Calculated properties

r²SCAN gives ordered Cd<sub>0.5</sub>Zn<sub>0.5</sub>S<sub>0.875</sub>Se<sub>0.125</sub> (space group P3m1, trigonal) a density of 4.628 g/cm³, a mean distance to the nearest neighbour of 2.403 Å, a lattice constant a of 3.984 Å, a lattice constant c of 26.48 Å and a mean distance from the Cd site to its 4 nearest neighbours of 2.533 Å.
BEEF-vdW gives SiZn<sub>3</sub> (space group Cmmm, orthorhombic) a formation energy of 0.2 eV per atom.
PBEsol0 predicts that O<sub>6</sub>Pb<sub>3</sub>Sn (space group R-3, rhombohedral) (at p = 6 GPa) has a calculated band gap of 2.8 eV.
DFT-LDA predicts that ordered Mo<sub>2</sub>CSi<sub>0.5</sub>Ge<sub>0.5</sub> (space group P-6m2, hexagonal) has a volume of 13 Å³ per atom.
BEEF-vdW predicts that CuTiW (space group P4/nmm, tetragonal) (+2.4% (110) biaxial strain) has a calculated band gap of 0.0 eV.
PET-MAD-S 1.6 (machine-learned potential) gives As<sub>2</sub>Hg<sub>3</sub>In<sub>3</sub>PSe<sub>3</sub> (space group Cm, monoclinic) (+3% (010) biaxial strain) a lowest optical phonon at the zone centre (negative if imaginary) of 29.68 cm⁻¹.
DFT-LDA predicts that HfS<sub>8</sub>V<sub>2</sub>W (space group Pmm2, orthorhombic) has a density of states within about 0.4 eV of the Fermi level of 0.535 states/eV per atom, a spin polarisation near the Fermi level of 9.36 % and a largest spin moment on one atom of 0.726 μB.
r²SCAN+D3(BJ)-ATM gives LaNbO<sub>6</sub>Sr<sub>2</sub> (space group Fm-3m, cubic) (remark: without LO-TO splitting) a highest zone-center phonon of 850 cm⁻¹.
MS-PBEl predicts that CuGaO<sub>6</sub>Sn<sub>2</sub> (space group R3, rhombohedral) has a volume of 12 Å³ per atom.
LC-ωPBE predicts that NaScGeBr3Cl3 (space group P1) has a calculated band gap of 9.1 eV.
r²SCAN predicts that ordered Mg<sub>0.2</sub>Zn<sub>0.8</sub>S<sub>0.6</sub>Se<sub>0.4</sub> (space group R3m, rhombohedral) has a formation energy of -1.1 eV per atom.
HISS+SOC predicts that Ba2HfTiRh2As4 (space group C222) has a calculated band gap of 0.0 eV.